{"formula": "Cu5AgAl9", "sg": "C2, #5", "xc": "r²SCAN", "average distance between Ag and its 12 nearest neighbours [Å]": 2.728, "average distance between Cu and its 12 nearest neighbours [Å]": 2.690}
{"formula": "SrIn5", "sg": "P6/mmm, #191", "xc": "r²SCAN", "remark": "doubtful", "electronic density of states near the Fermi level (within about 0.4 eV) [states/eV per atom]": 0.536}
{"formula": "HfSn2GeO8", "sg": "Cm, #8", "case": "neutral hafnium-on-tin antisite (HfSn) (site 1 of 2), 36-atom cell, from the pure elements", "xc": "HSE", "remark": "doubtful", "formation energy [eV]": -5.70}
{"formula": "Nb3Cr (110)", "sg": "Fm-3m, #225", "case": "9.0 Å film", "xc": "SOGGA", "electronic density of states near the Fermi level (within about 0.2 eV) [states/eV per atom]": 1.118}
{"formula": "UOs3B2", "sg": "P6/mmm, #191", "case": "neutral osmium-on-uranium antisite (OsU), 36-atom cell", "xc": "GGA-PBEsol", "spin polarization around the Fermi energy [%]": 13.20}
{"formula": "Ti2W3N5", "sg": "P-6m2", "case": "O substituting for N (site 2 of 3), 1 in 20", "xc": "MS-PBEl", "remark": "doubtful: it includes the strain energy of another functional's geometry", "ΔE_sub [eV]": -0.38}
{"formula": "Sc4RhInGa2 (10-10)", "sg": "R-3m, #166", "case": "6.8 Å film", "xc": "HSE12s", "calculated VBM–CBM gap [eV]": 0.00}
{"formula": "Ba3Sr4", "sg": "I4/mmm, #139", "xc": "r2SCAN+SOC", "electronic density of states near the Fermi level (within about 0.4 eV) [states/eV per atom]": 1.424}
{"formula": "Zr4RuAlC2 (11-20)", "sg": "P-6m2, #187", "case": "8.1 Å film", "xc": "GGA-PBEsol", "electronic density of states near the Fermi level (within about 0.2 eV) [states/eV per atom]": 0.667}
{"formula": "MgCdZn2O4", "sg": "Amm2, #38", "case": "tin at the zinc position (SnZn), 1 in 8", "xc": "HSE06@PBE", "calculated width of the largest electronic gap close to EF [eV]": 1.913, "calculated E_LUMO − E_HOMO [eV]": 1.913}
{"formula": "ScZrRuCo (110)", "sg": "F-43m, #216", "case": "4.5 Å film", "xc": "r²SCAN", "electronic density of states near the Fermi level (within about 0.2 eV) [states/eV per atom]": 0.703}
{"formula": "ScZrSnC", "sg": "P-6m2", "case": "neutral Sn interstitial, 32-atom cell, from the pure elements", "xc": "GGA-PBEsol", "formation energy [eV]": 4.16}